compound, system, functional, remark, finite-field dielectric constant along the stacking direction between ±1 MV/cm, polarization change ΔP⊥ under 1 MV/cm applied normal to the layers [μC/cm²], "Wst (1 MV/cm, E ⊥ layers) [J/cm³]"
a (110) superlattice of perovskite SrTiO3 and BaZrO3, "2 and 2 cation planes in turn, stress-free, space group P2, pseudocubic axes a ≤ b, single domain at 0 K and fixed strain", DFT (LDA), "the same calculation in r2SCAN+rVV10 missed its lab check; the cell is polar, so this may be a frozen ferroelectric's response; omits the quantum motion that keeps real SrTiO3 non-polar", 56.9, 4.95, 2.47